Calculated properties

r²SCAN+rVV10 predicts that CdI2-type SiS2 (P-3m1) has a maximum directional lattice thermal conductivity at 300 K from the Boltzmann transport equation with r2SCAN of 35.53 W/m·K.